Computed values

We ran r2SCAN on r2SCAN+rVV10 geometries on a C atom (in C6O5W; bonded to O and W, and to N of the surface) of reacted W(CO)6 (split into C6O5W (on Ga and N) and O (on Ga)) on bare (10-10) face of GaN (areal coverage of 1.01 per square nanometer) (remark: other products may be lower) and found that its ground-state QTAIM charge of C is 0.98 e.
When a C atom (bonded to 3 H and C; one of 2 alike) of intact adsorbed Et2S on bare Cu(111) surface (areal coverage of 1.14 per square nanometer) is calculated with r2SCAN on r2SCAN+rVV10 geometries, the ground-state QTAIM charge of C is 0.08 e.
When a C atom (in C9H21O3Ti; bonded to 3 H and C; one of 6 alike) of the adsorbed product of the step N-H* + Ti(OiPr)4 → N-Ti(OiPr)3* + iPrOH on TiN(111) with a complete NH monolayer at the would-be N positions (areal coverage of 1.08 per square nanometer) is calculated with r2SCAN on r2SCAN+rVV10 geometries (remark: an idealized termination; the product may have lower forms; the hole is probably overscreened in this small cell), the Q$_{Bader}$ of C (final state, incl. core-hole charge) is -1.12 e and the increase in the adsorbate's Bader electron population with the core hole (an overestimate of the charge transfer) is 0.60.
When C at an interstitial site in titanium disilicide (TiSi$_{2}$) in #63 (additional low-energy C_i geometry, neighbors Si ×3 and Ti ×2, nearest perfect-crystal Ti site 1.77 Å away) is calculated with r²SCAN, the Bader charge on C is -2.54 e and the volume of the C atom's Bader basin is 12.7 Å3.
We ran r2SCAN on r2SCAN+rVV10 geometries on a C atom (in C2H5Al; bonded to 3 H and C) of reacted AlEt3 (split into C2H5Al (on Pt) and 2 × C2H5 (on Pt)) on bare Pt(111) surface (areal coverage of 0.94 per square nanometer) (remark: other products may be lower; a charge-transfer final state, so the main line may lie higher) and found that its Q$_{Bader}$ of C (final state, incl. core-hole charge) is -1.09 e and its increase in the adsorbate's Bader electron population with the core hole (an overestimate of the charge transfer) is 0.51.
When a C atom (bonded to O and Mo; one of 5 alike) of intact adsorbed Mo(CO)6 on hydroxylated wurtzite ZnO(0001), with 5.6 bridging OH per nm² (coverage 0.92 per nm²) is calculated with r2SCAN on r2SCAN+rVV10 geometries (remark: the slab has an unscreened polarization field; a bond of the surface opens), the ground-state QTAIM charge of C is 0.90 e, the Q$_{Bader}$ of C (final state, incl. core-hole charge) is 0.34 e, the increase in the adsorbate's Bader electron population with the core hole (an overestimate of the charge transfer) is 0.20 and the peak-to-peak variation of the initial-state carbon 1s shift among like atoms is 0.55 eV.
When a C atom (in C9H21O3Ti; bonded to 3 H and C; one of 6 alike) of the adsorbed product of the step Ti(OiPr)4 → Ti(OiPr)3* + OiPr* on clean (101) face of TiO$_{2}$ in the anatase structure (areal coverage of 0.86 per square nanometer) is calculated with r2SCAN on r2SCAN+rVV10 geometries (remark: the product may have lower forms), the ground-state QTAIM charge of C is -0.02 e, the Q$_{Bader}$ of C (final state, incl. core-hole charge) is -1.13 e, the increase in the adsorbate's Bader electron population with the core hole (an overestimate of the charge transfer) is 0.18 and the peak-to-peak variation of the initial-state carbon 1s shift among like atoms is 0.60 eV.
When a C atom (bonded to O, and to Ga of the surface) of intact adsorbed CO on bare (110) face of In$_{0.5}$Ga$_{0.5}$As (areal coverage of 0.69 per square nanometer) is calculated with r2SCAN on r2SCAN+rVV10 geometries (remark: the alloy is an ordered stand-in; less sure, as electrons probably drifted into a level that the hole pulls down), the Q$_{Bader}$ of C (final state, incl. core-hole charge) is 0.47 e and the increase in the adsorbate's Bader electron population with the core hole (an overestimate of the charge transfer) is 0.94.
We ran r2SCAN on r2SCAN+rVV10 geometries on a C atom (bonded to 3 H and Pt; C-Pt 2.05 Å; one of 2 alike) of adsorbed Pt(MeCp)Me3 (with a ligand detached from its metal) on bare (10-10) face of AlN (areal coverage of 1.08 per square nanometer) (remark: partly dissociated, with a bond stretched by over 18%) and found that its ground-state QTAIM charge of C is -0.16 e, its Q$_{Bader}$ of C (final state, incl. core-hole charge) is -1.04 e, its increase in the adsorbate's Bader electron population with the core hole (an overestimate of the charge transfer) is 0.34 and its peak-to-peak variation of the initial-state carbon 1s shift among like atoms is 0.06 eV.
We ran r²SCAN on a C atom (bonded to 5 Ti at 2.00 to 2.17 Å; 2.1 Å from the defect's centre; 2.0 Å into the electrode from the electrode's outer plane) at a Ti vacancy (4.1 Å into the electrode from the electrode's outer plane) in a stack of Ti$_{3}$AlC(001)/m-HfO$_{2}$(001)/Ti$_{3}$AlC(001) MIM structure (remark: one small model of the interface; the stack's own moments are left out) and found that its ground-state QTAIM charge of C is -2.02 e.
We ran r2SCAN on r2SCAN+rVV10 geometries on a C atom (in C2H5Zn; bonded to 2 H, C and Zn) of the adsorbed product of the step ZnEt2 → ZnEt* + Et* on bare Ni(111) surface (areal coverage of 1.20 per square nanometer) (remark: the product may have lower forms) and found that its ground-state QTAIM charge of C is -0.30 e, its Q$_{Bader}$ of C (final state, incl. core-hole charge) is -1.11 e and its increase in the adsorbate's Bader electron population with the core hole (an overestimate of the charge transfer) is 0.69.
When a C atom (in C2F3O2; bonded to 2 O and C) of the adsorbed product of the step OH* + CF3COOH → O2CCF3* + H2O on rutile SnO$_{2}$(110) bearing terminal and bridging OH at 4.7 and 4.7 nm⁻² respectively (areal coverage of 0.78 per square nanometer) is calculated with r2SCAN on r2SCAN+rVV10 geometries (remark: the product may have lower forms), the ground-state QTAIM charge of C is 1.78 e.
When a C atom (bonded to 3 H and C; 2.9 Å above the adsorbate-free surface's top heavy atom; one of 2 alike) of intact adsorbed SiH2(NEt2)2 on Ru(0001)-(2×2) with 0.25 ML of O in hcp sites (areal coverage of 0.57 per square nanometer) is calculated with r2SCAN on r2SCAN+rVV10 geometries (remark: partly dissociated, with a bond stretched by over 18%; at best metastable, as a reacted form is lower; a bond of the surface opens), the ground-state QTAIM charge of C is 0.02 e, the Q$_{Bader}$ of C (final state, incl. core-hole charge) is -1.09 e, the increase in the adsorbate's Bader electron population with the core hole (an overestimate of the charge transfer) is 0.43 and the peak-to-peak variation of the initial-state carbon 1s shift among like atoms is 0.14 eV.
We ran r2SCAN on r2SCAN+rVV10 geometries on a C atom (bonded to 3 H and C; one of 3 alike) of intact adsorbed GaEt3 on bare (100) face of MgO (areal coverage of 0.71 per square nanometer) and found that its ground-state QTAIM charge of C is 0.03 e, its Q$_{Bader}$ of C (final state, incl. core-hole charge) is -1.07 e, its increase in the adsorbate's Bader electron population with the core hole (an overestimate of the charge transfer) is 0.11 and its peak-to-peak variation of the initial-state carbon 1s shift among like atoms is 0.16 eV.
When a C atom (bonded to 3 H and C; one of 8 alike) of intact adsorbed Hf(OiPr)4 on amorphous SiO2 with 4.1 OH per nm² (coverage 0.34 per nm²) is calculated with r2SCAN on r2SCAN+rVV10 geometries (remark: one small patch, and a learned potential made the glass; the surface is metastable, as it has a lower form; at best metastable, as a reacted form is lower), the ground-state QTAIM charge of C is 0.07 e, the Q$_{Bader}$ of C (final state, incl. core-hole charge) is -1.10 e, the increase in the adsorbate's Bader electron population with the core hole (an overestimate of the charge transfer) is 0.04 and the peak-to-peak variation of the initial-state carbon 1s shift among like atoms is 0.41 eV.
When a Ta substitutional on Hf paired with a C substitutional on O in ordered Hf$_{0.5}$Zr$_{0.5}$O$_{2}$ in #7 (polar orthorhombic phase, Hf and Zr in alternate (001) planes, charge -3, on the O site with 2 Hf at 2.13 to 2.25 Å and 2 Zr at 2.13 to 2.26 Å, atom: C with 1 Ta at 1.98 Å, 2 Zr at 2.14 to 2.17 Å and 1 Hf at 2.20 Å, part of the defect) is calculated with r²SCAN, the C Bader charge q (ground state) is -1.76 e.